With r²SCAN, we obtain for the Sc-Mg compound Sc3Mg (P6_3/mmc) an absorption cross section per particle volume (C_abs/V) for a small sphere immersed in water, 400 to 700 nm of 23 μm²/μm³ and an absorption cross section per particle volume (C_abs/V) for a small sphere immersed in water, 700 to 1350 nm of 7.3 μm²/μm³.
Calculations on Zr3Cu4Si2 (P-62m) with r²SCAN yield an absorption cross section per particle volume (C_abs/V) for a small sphere immersed in water, 400 to 700 nm of 13 μm²/μm³ and an absorption cross section per particle volume (C_abs/V) for a small sphere immersed in water, 700 to 1350 nm of 4.4 μm²/μm³.
With r²SCAN, we obtain for the Ca-Ag-Au compound CaAg2Au10 (Fmmm) an absorption cross section per particle volume (C_abs/V) for a small sphere immersed in water, 400 to 700 nm of 30 μm²/μm³ and an absorption cross section per particle volume (C_abs/V) for a small sphere immersed in water, 700 to 1350 nm of 2.9 μm²/μm³.
Calculations on ScPd2Si (Cmcm) with r²SCAN yield an absorption cross section per particle volume (C_abs/V) for a small sphere immersed in water, 400 to 700 nm of 16 μm²/μm³ and an absorption cross section per particle volume (C_abs/V) for a small sphere immersed in water, 700 to 1350 nm of 5.7 μm²/μm³.
Calculations on yttrium tin telluride (Y2SnTe) (P4/mmm) with r2SCAN+rVV10 yield an absorption cross section per particle volume (C_abs/V) for a small sphere immersed in water, 400 to 700 nm of 16 μm²/μm³ and an absorption cross section per particle volume (C_abs/V) for a small sphere immersed in water, 700 to 1350 nm of 9.3 μm²/μm³.
Calculations on Y2Rh3Ga5 (Ibam) with r²SCAN yield an absorption cross section per particle volume (C_abs/V) for a small sphere immersed in water, 400 to 700 nm of 17 μm²/μm³ and an absorption cross section per particle volume (C_abs/V) for a small sphere immersed in water, 700 to 1350 nm of 5.6 μm²/μm³.
With r²SCAN, we obtain for B2 C2 Y1 (P4/mbm) an absorption cross section per particle volume (C_abs/V) for a small sphere immersed in water, 400 to 700 nm of 24 μm²/μm³ and an absorption cross section per particle volume (C_abs/V) for a small sphere immersed in water, 700 to 1350 nm of 15 μm²/μm³.
Calculations on LaYAu2Ge2 (P3m1) with r²SCAN yield an absorption cross section per particle volume (C_abs/V) for a small sphere immersed in water, 400 to 700 nm of 15 μm²/μm³ and an absorption cross section per particle volume (C_abs/V) for a small sphere immersed in water, 700 to 1350 nm of 2.0 μm²/μm³.